Calculated properties

| compound | case | method | remark | result |
|---|---|---|---|---|
| reaction Rh(cod)(Cp)* → Rh(cod)* + (Cp)* on Rh(111) precovered with 5.1 H per nm² | 1.57 nm² cell, cod: 1,5-cyclooctadiene | harmonic transition-state theory on optB88-vdW//rev-vdW-DF2 | the same calculation in rev-vdW-DF2 missed its lab check on clean surfaces' barriers; the path may rise further; any barrier to entering the layer is left out; only an estimate, as no saddle converged; may be too fast, as any rise to the separated fragments isn't counted | log10(reaction probability per collision from the gas) at 300 °C, site blocking by the layer ignored 0.0 |
| *MoCl$_{5}$ → *MoCl$_{4}$ + *Cl on Mo(110) predosed with silicon to 10.7 atoms nm⁻² | 1.12 nm² of surface per periodic cell | harmonic transition-state theory on rev-vdW-DF2 | this method missed its lab check on clean surfaces' barriers; no saddle, as the path falls straight to the products; may be too fast, as any rise to the separated fragments isn't counted | log10 of the reactive uptake coefficient per gas-surface collision at T = 300 °C 0.0 |
| HCOOH(ads) → HCO(ads) + OH(ads) on F-covered Ir(111), initial F coverage 11.6 atoms nm⁻² | 1.03 nm² of surface per periodic cell | harmonic transition-state theory on rev-vdW-DF2 | this method missed its lab check on clean surfaces' barriers; any barrier to entering the layer is left out | log10(reaction probability per collision from the gas) at 300 °C, site blocking by the layer ignored 0.0 |
| reaction Ni(CO)4* → Ni(CO)3* + CO* on Al/Ni-terminated NiAl(110) precovered with 3.2 CH3 per nm² | 0.94 nm² of surface per periodic cell | harmonic transition-state theory on rev-vdW-DF2 | this method missed its lab check on clean surfaces' barriers; may be too fast, as any rise to the separated fragments isn't counted | log10(reaction probability per collision from the gas) at 300 °C, site blocking by the layer ignored 0.0 |
| reaction RuCp2* → Ru(cyclo[CCHCHCHCH])(Cp)* + H* on Ru(0001) precovered with 3.8 NH per nm² | 1.59 nm² of surface per periodic cell | harmonic transition-state theory on optB88-vdW//rev-vdW-DF2 | the same calculation in rev-vdW-DF2 missed its lab check on clean surfaces' barriers; any barrier to entering the layer is left out; may be too fast, as any rise to the separated fragments isn't counted | log10(reaction probability per collision from the gas) at 300 °C, site blocking by the layer ignored -0.1 |
| splitting of surface-bound C$_{2}$H$_{4}$ into surface-bound CH$_{2}$CH and H on the Al/Sc-terminated (111) face of Al$_{3}$Sc already carrying 13.8 adsorbed nitrogen atoms per square nanometer | 1.16 nm² of surface per periodic cell | harmonic transition-state theory on optB88-vdW//rev-vdW-DF2 | the same calculation in rev-vdW-DF2 missed its lab check on clean surfaces' barriers; the layer has a lower arrangement that the search missed; the barrier may be too high, as the path starts above the reactants' lowest state; the surface itself rearranges; counts from the reactant's rearranged layer; the top may be too high, as its layer is in a higher form than the reactant's; the layer is metastable | log10(reaction probability per collision from the gas) at 300 °C, site blocking by the layer ignored -7.5 |
| surface reaction SiH$_{4}$(ad) → SiH$_{3}$(ad) + H(ad) on the Si termination of C54-TiSi$_{2}$(111) in the presence of 10.3 preadsorbed Cl atoms per nm² | 1.36 nm² of surface per periodic cell | harmonic transition-state theory on optB88-vdW//rev-vdW-DF2 | the same calculation in rev-vdW-DF2 missed its lab check on clean surfaces' barriers; the layer has a lower arrangement that the search missed; the surface itself rearranges; counts from the reactant's rearranged layer; the top may be too high, as its layer is in a higher form than the reactant's; may include a further rebuilding of the surface | log10(reaction probability per collision from the gas) at 300 °C, site blocking by the layer ignored -11.1 |
| the reaction SiF4* → SiF3* + F* on Si-terminated tetragonal MoSi2(112) precovered with 14.5 F per nm² | 1.24 nm² cell | harmonic transition-state theory on rev-vdW-DF2 | this method missed its lab check on clean surfaces' barriers; the layer has a lower arrangement that the search missed; the surface itself rearranges; counts from the reactant's rearranged layer; the top may be too high, as its layer is in a higher form than the reactant's; may include a further rebuilding of the surface; only an estimate, as no saddle converged | log10(reaction probability per collision from the gas) at 300 °C, site blocking by the layer ignored -31.1 |
| surface reaction SiH$_{3}$F_ads → SiH$_{2}$F_ads + H_ads on Ti$_{5}$Si$_{3}$(0001), Si/Ti termination | - | harmonic transition-state theory on RPBE//rev-vdW-DF2 | the saddle has no imaginary mode on a rigid slab; its magnetic state may differ from rev-vdW-DF2's; the program warned about an electronic state; the barrier may be too low, as DFT didn't follow the whole path; it probably has a faster way to split; the saddle is mainly another motion than the bond's breaking | log10 of the reactive uptake coefficient per gas-surface collision at T = 300 °C 0.0 |
| Al(C$_{2}$H$_{5}$)$_{3}$(ads) → Al(C$_{2}$H$_{5}$)$_{2}$(ads) + C$_{2}$H$_{5}$(ads) on θ-CuAl$_{2}$(001) (Al-terminated, Cl precoverage 8.2 nm⁻²) | 1.46 nm² of surface per periodic cell | harmonic transition-state theory on optB88-vdW//rev-vdW-DF2 | the same calculation in rev-vdW-DF2 missed its lab check on clean surfaces' barriers; the surface itself rearranges; any barrier to entering the layer is left out; may be too fast, as any rise to the separated fragments isn't counted | log10(reaction probability per collision from the gas) at 300 °C, site blocking by the layer ignored -3.3 |